GaLiC (P63/mmc); DFT (LDA); harmonic mean of the directional hole effective masses 0.367 m_e
Ta2TiSiC4 (R3m); SevenNet-l3i5 (machine-learned potential); elastic constant C44 108.3 GPa; Poisson's ratio (Voigt–Reuss–Hill average) 0.308; polycrystalline longitudinal sound velocity 6.462 km s⁻¹; polycrystalline transverse sound velocity 3.406 km s⁻¹; Debye temperature from elastic constants 520.3 K
Co3Ni3RuTi (Amm2); DFT-r2SCAN; magnetic moment 0.92 Bohr magnetons per atom
B2PAs (R3m), +2.4% biaxial strain in the (10-10) plane; r2SCAN-L; electron effective mass m* 0.32 m_e
Cd5FeY (P4/mmm), +1.6% biaxial strain in the (110) plane, other dimensions held; DFT-r2SCAN (remark: not the ground state); DOS within ~0.4 eV of E_F 0.638 states/eV per atom; largest local magnetic moment (spin contribution) 2.898 μB
Sc2C (P-3m1), at 16 GPa; DFT-r2SCAN (remark: doubtful: two programs disagree under PBEsol); absorption index k at 589 nm 1.817
γ-MnS (P63mc), spins 90° spiral; DFT-HSE06; largest local magnetic moment (spin contribution) 4.478 μB; vs measured: MnS (wurtzite, P63mc): ordered moment 5 μB (for Mn)
HgCaRb2F6 (Fm-3m); PET-MAD-S 1.6 (machine-learned potential); lowest optical-branch frequency at the BZ center (negative for an imaginary mode) -64.86 1/cm
Li2GeSe3 (Imm2); EV93; electron effective mass m* 0.40 m_e
Zn3Cd2MgTe6 (P3m1); DFT-HSE06; electron effective mass m* 0.12 m_e
CuCd5 (Cmmm), at 4 GPa; DFT-r2SCAN; unit-cell parameter a 4.216 Å; cell parameter along the b axis 12.50 Å; c-axis lattice parameter 4.234 Å; density 9.313 g/cc; mean nearest-neighbor separation 2.907 Å; shortest Cu–neighbor distance in the first coordination shell 2.909 Å
Sr2LaTaO6 (R-3), on the lattice of Ca2LaTaO6; DFT-PBEsol; electron effective mass m* 0.72 m_e
ZnPt6Fe (P4/mmm); WC; magnetic moment 0.50 Bohr magnetons per atom
Fe4ZnGa3 (R-3m); DFT-PBEsol; magnetic moment 0.51 Bohr magnetons per atom
InSc2 (I4/mmm); DFT-r2SCAN; ΔE_f -0.39 eV/atom
Lu2PN2 (I4/mmm); BEEF-vdW; DOS within ~0.2 eV of E_F 0.415 states/eV per atom
Ag2AuPd (P-3m1); LAK; DOS within ~0.2 eV of E_F 0.279 states/eV per atom; Fermi velocity averaged over the Fermi surface 8.614 10⁵ m/s
FeIr4Mg3 (P4/mmm); DFT-r2SCAN; volume per atom 14.3 Å3/atom
BiMnRbCl6 (P312), on the lattice of CsMnBiCl6; DFT-r2SCAN; largest local magnetic moment (spin contribution) 4.541 μB
Pb2TiLiO6 (I4/m); RPA@r2SCAN; ΔE_f -1.61 eV/atom
Co3Ir2Si5 (C2/m); DFT (LDA) (remark: doubtful: it includes the strain energy of another functional's geometry); ΔE_f -0.48 eV/atom
TaS2 (R-3m), at 6 GPa; vdW-DF-cx; calculated band-gap energy 0.00 eV
GaW3C2 (P63/mmc), at 16 GPa; MS2; DOS within ~0.4 eV of E_F 0.582 states/eV per atom
Bi3SbTe6 (R3m); GFN1-xTB (tight binding); volume per atom 30.3 Å3/atom